DFT results

* AgCuSc$_2$Ba$_2$Se$_6$ in Pm, #6: GGA-PBEsol computed band gap 0.39 eV